Q: What does r2SCAN with independent particles and HSE06's gap, at 589 nm give for barium metaantimonate [#162] (gap: HSE06, wavelength: 589, thickness: 500)?
A: The refractive index at 589 nm, if that lies below the direct gap is 1.80 and the birefringence at 589 nm, if that lies below the direct gap is 0.031.

Task: estimate the DFT (r2SCAN) result for N11Si6Y3 [#100].
Answer: elongation of the equilibrium shape 1

Q: What does r2SCAN+rVV10 give for NaSbTe2 [#166]?
A: The formation energy is -0.53 eV/atom.

Q: What does DFT (r2SCAN) give for CaPd3Sn2 [#12]?
A: The density is 8.05 g/cm³, the energy above competing phases is 36 meV/atom, the cohesive energy is 4.13 eV/atom and the states at Fermi level is 0.46 per eV per atom.

Q: What does DFT (r2SCAN) give for the (101) surface plane of Ag8Al4Na [#139]?
A: The surface energy is 0.97 J/m2.

Task: estimate the r2SCAN+rVV10 result for the (110) surface of Li2CdSnS4 [Pmn21].
Answer: surface energy 0.44 J/m2

Q: What does hybrid DFT (HSE06) give for GeSi7 [#160]?
A: The theoretical least direct gap is 1.99 eV, the theoretical band gap with spin-orbit coupling is 1.04 eV, the density is 2.74 g/cm³ and the energy above competing phases is 7 meV/atom.

Task: estimate the DFT (r2SCAN) result for interstitial B in V4GaC3 [P63/mmc].
Answer: change of the cell's net moment with one B atom added 0.00 μB

Q: What does DFT (r2SCAN) give for Zr3ZnO [Cmcm]?
A: The formation energy is -1.34 eV/atom.

Task: estimate the DFT (r2SCAN) result for Al2S2Se [#9].
Answer: density 2.85 g/cm³, energy above competing phases 10 meV/atom and cohesive energy 4.28 eV/atom

Q: What does the study of adsorption in HSE06 (starting from r2SCAN+rVV10's structures) give for the (010) surface plane of bismuth(III) azide [#2]?
A: The adsorption energy of H by HSE06 is 0.61 eV.

Task: estimate the DFT (PBEsol) result for Zr4SiN2 [Cmcm].
Answer: shear modulus 100 GPa and Young's modulus 254 GPa

Q: What does r2SCAN+rVV10 give for OSb2Se2 [#129]?
A: The exfoliation energy is 30.7 meV/Å², the depth of a free layer's highest filled level below the vacuum's is 4.54 eV, the net moment of a free layer is 0 μB per nm², the theoretical excess of a free layer's band gap over the crystal's is 0.00 eV and the step in the vacuum level across a free layer is 0.00 eV.

Task: estimate the DFT (r2SCAN) result for the (010) surface plane of scheelite lanthanum orthoniobate.
Answer: surface energy 0.70 J/m2

Q: What does HSE06, as a correction to r2SCAN+rVV10 give for the (100) surface plane of BaCu2O2 [#141]?
A: The ionisation energy by HSE06 at the most stable face is 4.10 eV and the electron affinity by HSE06 is 1.49 eV.

Q: What does r2SCAN+rVV10 give for KLiO [#139]?
A: The shear modulus is 9 GPa and the Young's modulus is 26 GPa.

Q: What does DFT (r2SCAN) give for the (001) surface plane of C3Ti2Zr2 [#12] (remark: on (001), O next to Ti and Zr, H to C)?
A: The energy of H2O's fragments side by side in r2SCAN is -3.33 eV.

Q: What does DFT (r2SCAN) give for zinc-blende ZnTe?
A: The density is 5.61 g/cm³ and the cohesive energy is 2.44 eV/atom.
As measured, it has a density of 5.51 g/cm³ (cubic, 298 K) and a cohesive energy of 109 kcal/mol (ZnS type, atomization enthalpy at 298 K, thermochemical cycle).

Q: What does r2SCAN+rVV10 give for a neutral missing Ga atom in BaGa2Se4 [#66] (Ga-rich)?
A: The formation energy is 4.39 eV.

Q: What does hybrid DFT (HSE06) give for Li3PS4 [Pmn21]?
A: The theoretical least direct gap is 3.93 eV.

Q: What does DFT (PBEsol) give for Ba3Ti2O6 [I4/mmm]?
A: The density is 5.96 g/cm³, the energy above competing phases is 22 meV/atom and the states at Fermi level is 0.42 per eV per atom.

Q: What does a search for hops corrected in HSE06 (with a learned potential, which alone relaxed some or all structures) give for ZrNbO4 [C2/m] (remark: here with no correction for the supercell's size)?
A: The migration barrier for O by vacancies in all three directions, by HSE06 is 2.03 eV.

Q: What does DFT (r2SCAN) give for the (001) surface plane of Mn2Si2Th [#139] (remark: on the Th side of (001), nearest to Th)?
A: The energy of H2's fragments side by side in r2SCAN is -1.14 eV.

Q: What does DFT (r2SCAN) give for the (001) surface plane of Cs12Hg11PbSb12Se36 [#8] (remark: perhaps lowered by a distortion)?
A: The surface energy is 0.21 J/m2.

Q: What does hybrid DFT (HSE06) give for Ge2N3Na [#36]?
A: The theoretical band gap is 4.02 eV.

Q: What does r2SCAN+rVV10 give for the (01-13) surface of In2Te3 [P-3m1] (remark: perhaps lowered by a distortion)?
A: The surface energy is 0.27 J/m2.

Q: What does DFT (r2SCAN) give for bornhardtite (tricobalt tetraselenide)?
A: The shear modulus is 50 GPa and the Young's modulus is 125 GPa.

Q: What does DFT (r2SCAN) give for the (010) surface plane of CaO4Y [#8] (remark: a learned potential puts a cut that couldn't be used 0.30 J/m² lower)?
A: The semilocal electron affinity is 4.66 eV and the semilocal ionisation energy is 5.21 eV.

Task: estimate the the study of adsorption in HSE06 (starting from r2SCAN's structures) result for the (010) surface of Tb3PSe2 [Immm].
Answer: adsorption energy of H by HSE06 0.25 eV

Q: What does hybrid DFT (HSE06) give for barium bismuth oxide [#146]?
A: The theoretical least direct gap is 2.84 eV.

Task: estimate the band alignment in G0W0 (on r2SCAN's bands) result for the (001) surface plane of delta-strontium metasilicate.
Answer: ionisation energy by G0W0 at the most stable face 7.88 eV and electron affinity by G0W0 0.26 eV

Q: What does DFT (r2SCAN) give for interstitial C in monoclinic Co4Al13 [C2/m]?
A: The binding energy of one added C atom is -1.89 eV, the volume that one added C atom takes up is 6.0 Å³ and the change of the cell's net moment with one C atom added is 0.00 μB.